Computed values

According to GGA-PBEsol, a Te_Br center (next to 2 Ca and 1 Mn) in a sheet of Br6Ca2Mn (1 in 18) has a total spin moment per cell of 14 μ_B and a largest local magnetic moment (spin contribution) of 4.481 μ_B.
At the vdW-DF3-opt1 level, a two-dimensional crystal of I3NbTe (No. 13) (2 layers) shows a conduction band minimum below the vacuum level of 4.7 eV.
According to GGA-PBEsol, a neutral V_Lu center (site 1 of 2) in Lu2O6ScY (No. 146) (30-atom cell, from the pure elements) has a ΔEf of 13.3 eV.
At the r²SCAN+rVV10 level, a neutral V_Pt center (next to 3 Ga, 4 Pt and 4 Y) in Ga2PdPt3Y2 (No. 156) (32-atom cell, from the pure elements) (remark: doubtful: it includes the strain energy of another functional's geometry) shows a ΔEf of 1.8 eV.